DFT results

1. an O vacancy in amorphous InGaZnO4 of low density (4.75 g/cm³), 168-atom sample no. 6, Fermi level at the conduction band minimum, against ½O2: HSE06 (remark: a learned potential made the glass; not checked against measurements) E_f + E_m (lowest formation energy, long-range migration barrier), q = +2 4.55 eV
2. V_O defect in amorphous Ga₂O₃, 180-atom sample no. 6, Fermi level at the conduction band minimum, against ½O2: DD-PBE0 (remark: a learned potential made the glass; not checked against measurements; corrected for the glass's own relaxation) E_f + E_m (lowest formation energy, long-range migration barrier), q = +2 6.27 eV
3. oxygen vacancy in amorphous indium–gallium–zinc oxide (In:Ga:Zn atomic ratio 2:1:3), 162-atom sample no. 4, Fermi level at the conduction band minimum, against ½O2: HSE06 (relaxed in HSE06) (remark: a learned potential made the glass; not checked against measurements; corrected for the glass's own relaxation) E_f + E_m (lowest formation energy, long-range migration barrier), q = +2 3.11 eV
4. H_i defect in amorphous In-Ga-Zn oxide, cation ratio In:Ga:Zn = 1:4:1, 174-atom sample no. 6, Fermi level at the conduction band minimum, against ½H2: HSE06 (remark: a learned potential made the glass; the activation energy is too high, to judge by measurements) E_f + E_m (lowest formation energy, long-range migration barrier), q = +1 0.83 eV
5. V_O in a-Ga-Zn-O (Ga:Zn = 1:1), mean over samples, Fermi level at the conduction band minimum, against ½O2: HSE06 (relaxed in HSE06) (remark: a learned potential made the glass; not checked against measurements) E_f + E_m (lowest formation energy, long-range migration barrier), q = +2 4.95 eV
6. interstitial H in amorphous In-Ga-Zn oxide (In:Ga:Zn = 4:2:3), 168-atom sample no. 1, Fermi level at the conduction band minimum, against ½H2: HSE06 (remark: a learned potential made the glass; the activation energy is too high, to judge by measurements; the highest saddle's energy is only estimated) E_f + E_m (lowest formation energy, long-range migration barrier), q = +1 0.34 eV
7. H interstitial in amorphous In-Ga-O (In:Ga = 1:2), 180-atom sample no. 1, Fermi level at the conduction band minimum, against ½H2: r²SCAN (remark: a learned potential made the glass; the activation energy is too high, to judge by measurements) E_f + E_m (lowest formation energy, long-range migration barrier), q = +1 0.38 eV
8. interstitial H in amorphous In-Ga-Zn oxide (In:Ga:Zn = 1:2:1), 171-atom sample no. 5, Fermi level at the conduction band minimum, against ½H2: HISS (remark: a learned potential made the glass; the activation energy is too high, to judge by measurements) E_f + E_m (lowest formation energy, long-range migration barrier), q = +1 0.94 eV
9. V_O in a-Ga-Zn-O (Ga:Zn = 5:1), 174-atom sample no. 4, Fermi level at the conduction band minimum, against ½O2: HSE06 (remark: a learned potential made the glass; not checked against measurements) E_f + E_m (lowest formation energy, long-range migration barrier), q = +2 5.33 eV
10. V_O defect in amorphous In₂O₃, 180-atom sample no. 6, Fermi level at the conduction band minimum, against ½O2: HISS (remark: a learned potential made the glass; not checked against measurements; corrected for the glass's own relaxation) E_f + E_m (lowest formation energy, long-range migration barrier), q = +2 3.48 eV
11. oxygen vacancy in amorphous indium–gallium–zinc oxide (In:Ga:Zn atomic ratio 2:3:1), mean over samples, Fermi level at the conduction band minimum, against ½O2: HSE06 (relaxed in HSE06) (remark: a learned potential made the glass; not checked against measurements) E_f + E_m (lowest formation energy, long-range migration barrier), q = +2 3.75 eV
12. interstitial H in amorphous In-Ga oxide (In:Ga = 2:1), 180-atom sample no. 6, Fermi level at the conduction band minimum, against ½H2: HSE06 (relaxed in HSE06) (remark: a learned potential made the glass; the activation energy is too high, to judge by measurements) E_f + E_m (lowest formation energy, long-range migration barrier), q = +1 0.24 eV
13. V_O in a-In-Zn-O (In:Zn = 1:3), 153-atom sample no. 3, Fermi level at the conduction band minimum, against ½O2: r²SCAN (remark: a learned potential made the glass; not checked against measurements) E_f + E_m (lowest formation energy, long-range migration barrier), q = +2 3.07 eV
14. an O vacancy in amorphous In-Ga-Zn oxide (In:Ga:Zn = 1:3:6), 154-atom sample no. 3, Fermi level at the conduction band minimum, against ½O2: DD-PBE0 (remark: a learned potential made the glass; not checked against measurements; the highest saddle's energy is only estimated) E_f + E_m (lowest formation energy, long-range migration barrier), q = +2 5.47 eV